Within PBE0-D3(BJ), the gas-phase reaction In(OiPr) → InH + Me2CO (remark: not checked against measurements) is found to have a reaction enthalpy at 298 K of 151.0 kJ/mol and a reaction entropy at 298 K and 1 bar of 144 J/(mol K). the polar Pca2₁ phase of ZrO2 with 12.5 cat.% Ti (fully relaxed, one Zr28Ti4O64 SQS, uniform shift-across (SA) switching path through Pbcm, O passing through the cation planes) was studied in HSE06 on r²SCAN+rVV10 geometries (remark: not checked against measurements), where its switching barrier equals 133.3 meV per formula unit. Si2H6 on the Si-terminated (111) surface of NiSi2 was studied in r²SCAN+rVV10//rev-vdW-DF2 (remark: the same calculation in rev-vdW-DF2 missed its lab check on binding energies), where its harmonic free energy of adsorption at 10 Pa (200 °C) equals 0.74 eV, its harmonic free energy of adsorption at 10 Pa (300 °C) equals 0.96 eV and its harmonic free energy of adsorption at 10 Pa (400 °C) equals 1.17 eV. one K interstitial in carbon-doped oxide (SiCOH) with a methyl-to-Si ratio of 1/3 (defect charge +1, ensemble average over cells) was studied in r²SCAN+rVV10 on r²SCAN geometries (remark: not checked against measurements; the glass is a bond-switching model), where its barrier to migrate 10 Å from its lowest site equals 0.53 eV. Within r2SCAN, cleavage along the (100) plane of RuSi in #221 (remark: this method missed its lab check; r2SCAN probably overstates the clean faces' magnetism; leaves out plastic flow and lattice trapping) is found to have a Griffith mode-I fracture toughness (lowest over the crack front's directions) of 1.13 MPa m^0.5 and a Griffith mode-I fracture toughness (highest over the crack front's directions) of 1.15 MPa m^0.5. fluorine substituting for oxygen in amorphous indium gallium zinc oxide (In:Ga:Zn = 2:1:3) (O site, d(O–Zn) = 1.98, 2.08 Å and d(O–In) = 2.17, 2.22 Å in the pristine structure) was studied in HSE06 (remark: a learned potential made the glass; not checked against measurements; one site in one model), where its reaction energy of filling the O vacancy (negative if favourable) (from ½F2, charge 0 when empty and +1 when filled, Fermi level at the conduction band minimum) equals -5.01 eV and its reaction energy of filling the O vacancy (negative if favourable) (from ½F2, charge +2 when empty and +1 when filled, Fermi level at the conduction band minimum) equals -4.68 eV. the gas-phase dissociation POI2⁻ → POI⁻ + I was studied in ωB97M-V//ωB97X-D3(BJ) (remark: not checked against measurements), where its dissociation energy at 0 K equals 2.58 eV. Within HISS, an O vacancy with added 2 H near the interface of amorphous Al2O3 on β-Ga2O3(-201) (1.1 Å deep in a-Al2O3, measured from interface 1) (remark: one site in one model; shallow levels aren't counted; the passivant doesn't stay bonded at the defect; a nearby site is lower; a lower state of another sort isn't counted; includes a wider rearrangement of the stack; its depth differs with its charge) is found to have a stable charge with the Fermi level at the VBM of β-Ga2O3 of 4 e and a stable charge with the Fermi level at the CBM of β-Ga2O3 of 2 e. SiF4 on α-cristobalite SiO2(101) with 4.9 single silanols per nm² (adsorbed as the whole molecule, 0.61 per square nanometre) was studied in r²SCAN+rVV10, where its net Bader charge on the adsorbate equals -0.02 e and its vacuum level shift on adsorption equals 0.02 eV. Within r²SCAN with a full core hole, an O atom (neighbours Ga at 1.89 Å (which has 5 O), Ga at 2.04 Å (5 O), Zn at 2.10 Å (4 O), In at 2.23 Å (6 O)) in a-InGaZnO4 obtained at a quenching rate of 3 K ps⁻¹ (defect-free quenched configuration #3, spectral broadening 1 eV, measured ZnO peak used as the energy calibration standard) (remark: such values missed their lab check; a learned potential made the glass) is found to have an onset of the O K-edge absorption (where the cross-section reaches 0.25 Mb) of 532.41 eV, a centroid of the O K-edge absorption (over 528 to 548 eV) of 538.63 eV, a peak energy of the O K-edge absorption (1st of 2 peaks) of 534.0 eV and a peak energy of the O K-edge absorption (2nd of 2 peaks) of 537.6 eV. The reaction Ga(acnac)3* + 3 H* (on O) → Ga vacancy holding 3 H + Ga(acnac)3(g) (acnac = 4-iminopent-2-en-2-olate) at a top Ga atom (originally bonded to 3 O) on bare β-Ga2O3(010) (1.37 nm² cell) was studied in rev-vdW-DF2//r²SCAN+rVV10 (remark: not checked against measurements; a state may be metastable; crowded by its periodic images; the surface is metastable, as it has a lower form), where its desorption energy of the etch product equals 2.95 eV. a 180°-twisted SnSe2 bilayer with AbC AcB stacking (at 2 GPa vertical pressure, sites listed from the bottom up, capitals for anions) was studied in optB86b-vdW (remark: not checked against measurements; sensitive to the choice of valence shells), where its interlayer spacing between the facing atomic planes equals 2.620 Å. the aqueous cleavage of the B-O bond of B(OH)2-OSi(OH)3 (a cluster model of borosilicate glass) by two HF (3 further explicit waters, etchant at 1 mol/L, its parts already together, associative path) was studied in PBE0-D3(BJ)/SMD//B3LYP-D4 (remark: this method missed its lab check), where its Gibbs energy barrier at 25 °C (largest rise from the reactants or any minimum reached first) equals 47.3 kJ/mol and its log10 of the Eyring rate per bond in s⁻¹ (25 °C, 1 mol/L of preassociated etchant) equals 4.5. a rutile TiO2 supercell (8 formula units) with 1 Al and 1 Sb substituting for Ti atoms (lowest in energy of the arrangements tried, relaxed to σij = 0, Cm space group, indexed on the ideal rutile cell with a ≤ b) was studied in PBEsol (remark: the same calculation in PBEsol on the r2SCAN+rVV10 structure missed its lab check), where its optical permittivity along a equals 6.18, its optical permittivity along b equals 6.18 and its optical permittivity along c equals 7.26. Dissolved Zn in CuAl2 in I4/mcm (rich limits set by the pure elements or spontaneous vacancies, ignoring other compounds) was studied in optB86b-vdW on r²SCAN geometries (remark: the same calculation in r2SCAN missed its lab check), where its equilibrium activation energy of diffusion by Al vacancies, from its most stable site (Cu-rich) equals 1.65 eV and its equilibrium activation energy of diffusion by Al vacancies, from its most stable site (Al-rich) equals 2.19 eV. SiBr2Cl2/t-MoSi2(112) (Si-terminated) was studied in RPBE//rev-vdW-DF2 (remark: the same calculation in rev-vdW-DF2 missed its lab check), where its adsorption energy (negative if bound) equals 0.23 eV and its formation energy (against HCl(g), SiH4(g), HBr(g) and H2(g)) equals -2.45 eV. Within HSE06, Ge on Si's site next to a vacancy of Si in diamond cubic Si in Fd-3m (charge +1, spin 1/2, about Cs symmetry, nucleus: Si with 4 Si at 2.36 Å, 5.92 Å from the atom with the most spin, mean of 2 alike) (remark: sensitive to the k-mesh) is found to have a net spin on the atom (in its Voronoi cell) of 0.015 electrons, a net s spin on the atom (in its PAW sphere) of 0.001 electrons and a net p spin on the atom (in its PAW sphere) of 0.005 electrons. Within r2SCAN, an O vacancy decorated with 2 H atoms close to the a-Al2O3/bixbyite-In2O3(001) interface (located in bixbyite-type In2O3 at a distance of 4.7 Å from interface 1) (remark: one site in one model; the passivant doesn't stay bonded at the defect; not checked against measurements) is found to have a passivation reaction energy (negative if exothermic) exchanging atoms with H2 molecules (Fermi level at mid-gap of bixbyite In2O3) of -1.31 eV. PtPb in P63/mmc (r2SCAN structure) was studied in LAK, where its ballistic conductance per area (across the (0001) plane) equals 0.597 ×10¹⁵ S/m², its ballistic conductance per area (across the (10-10) plane) equals 0.806 ×10¹⁵ S/m², its ballistic conductance per area (across the (11-20) plane) equals 0.801 ×10¹⁵ S/m² and its ballistic conductance per area (across the (10-11) plane) equals 0.733 ×10¹⁵ S/m². Within r2SCAN, cubic Laves phase Al2Lu in Fd-3m (r2SCAN structure) is found to have a product ρλ of resistivity and mean free path (constant mean free path) of 14.1 ×10⁻¹⁶ Ω m². Within r2SCAN, an O atom (bonded to 3 In and 1 Zn; 2.68 Å from the defect) at interstitial H (charge -1; as H on metal; nearest metals In at 1.9 Å, In at 2.0 Å, Zn at 3.1 Å, Zn at 3.2 Å and In at 3.3 Å) in a-In–Ga–Zn–O with cation ratio In:Ga:Zn = 2:1:2 (remark: such values missed their lab check; a learned potential made the glass; the structure isn't a minimum in HSE06; usually not the lowest form at this charge) is found to have a quadrupole coupling C_Q of ¹⁷O of 3.91 MHz and a field-gradient asymmetry η of 0.10. an isolated pair of neutral I and Pt atoms (lowest electronic state found, classical scattering by the repulsive part of the potential, Pt striking I at rest, by laboratory energy) was studied in scalar-relativistic r²SCAN (remark: not checked against measurements), where its nuclear stopping cross section (at 254 eV) equals 692 eV Å², its nuclear stopping cross section (at 761 eV) equals 1400 eV Å², its nuclear stopping cross section (at 2537 eV) equals 2710 eV Å² and its nuclear stopping cross section (at 7612 eV) equals 4580 eV Å². The mean line of the regular Hf atoms inside the orthorhombic HfO2 in a stack of amorphous SiO2 with an orthorhombic HfO2(100) overlayer was studied in HSE06 ΔSCF (remark: one small model of the interface), where its difference of the Hf 4f binding energy from that of gaseous HfF4 (the solid's counted from the valence band maximum of orthorhombic HfO2, and the gas's from the vacuum level) equals -11.65 eV. Within r²SCAN on HSE06 geometries, zinc at the silicon position in sinoite (Si2N2O) (charge +1, spin 3/2, about C1 symmetry, nucleus: O with 2 Si at 1.61 to 1.64 Å, 3.57 Å from the atom with the most spin) (remark: not fully relaxed; in a test radical the isotropic part was over 25% off the all-electron value) is found to have an isotropic ¹⁷O hyperfine coupling a of -4.80 MHz and an axial ¹⁷O hyperfine coupling b (A∥ = a + 2b) of -1.66 MHz. A Ga atom (bonded to 4 O; 3.51 Å from the defect) at an O vacancy (charge +2; the missing O was bonded to 1 In and 3 Zn; nearest metals Zn at 2.2 Å, In at 2.3 Å, Zn at 2.5 Å, Zn at 2.5 Å and Zn at 3.4 Å) in amorphous In-Ga-Zn oxide (In:Ga:Zn = 3:1:2) was studied in r2SCAN (remark: such values missed their lab check; a learned potential made the glass), where its quadrupole coupling C_Q of ⁷¹Ga equals 12.5 MHz and its field-gradient asymmetry η equals 0.79. An O atom (bonded to 2 In and 1 Ga at 1.81 to 2.13 Å) in a-In–Ga–Zn–O with cation ratio In:Ga:Zn = 2:2:1 (non-defective cell, melt-quench realization 4) was studied in LAK on r²SCAN geometries (remark: such values missed their lab check; a learned potential made the glass), where its quadrupole coupling C_Q of ¹⁷O equals 4.44 MHz. Within HSE06 on r²SCAN geometries, a Zn atom (bonded to 4 O; to 5 O without the defect; 2.59 Å from the defect) at interstitial H (charge +1; as a hydroxyl; nearest metals Zn at 2.5 Å, Zn at 2.5 Å, Zn at 2.6 Å, Zn at 2.6 Å and Zn at 2.6 Å) in amorphous In-Zn oxide (In:Zn = 1:3) (remark: such values missed their lab check; a learned potential made the glass; includes a lasting rearrangement of the glass) is found to have a quadrupole coupling C_Q of ⁶⁷Zn of -16.5 MHz. MoO2I2 + Al(CH3)2Cl → MoO2ClI + Al(CH3)2I (gas-phase ligand exchange) was studied in ωB97X-D3(BJ), where its Mo-I distance (reacting bond in the first reactant) equals 2.57 Å, its Mo-I Mayer bond order (reacting bond in the first reactant) equals 1.12, its Hirshfeld charge on the Mo in the first reactant equals 0.75 e, its Al-Cl distance (reacting bond in the second reactant) equals 2.11 Å, its Al-Cl Mayer bond order (reacting bond in the second reactant) equals 1.14 and its Hirshfeld charge on the Al in the second reactant equals 0.58 e. Within RPBE//rev-vdW-DF2, AlHI2(ads) → AlI2(ads) + H(ads) on Al-terminated γ-TiAl(110) (remark: this method puts whole depositions too far uphill) is found to have a reaction energy (each species adsorbed separately) of -0.39 eV. the gas-phase reaction Ti(OMe)4 + H2S → Ti(OMe)3(SH) + MeOH was studied in ωB97M(2)//PBE0-D3(BJ) (remark: not checked against measurements), where its reaction enthalpy at 298 K equals 28.0 kJ/mol. the dissociation of SiFI2⁻ into SiI2⁻ and F in the gas phase was studied in ωB97M-V//ωB97X-D3(BJ) (remark: not checked against measurements), where its dissociation energy at 0 K equals 6.12 eV. Within r²SCAN+rVV10, one Ne atom on free-standing monolayer h-BN with a triangular nine-atom hole (six B and three N) whose 9 rim atoms each carry one H (at the transition state for permeation) is found to have a largest displacement of an atom of the sheet of 0.11 Å, a deformation energy of the sheet of 0.01 eV and a net spin moment of 0.00 μB.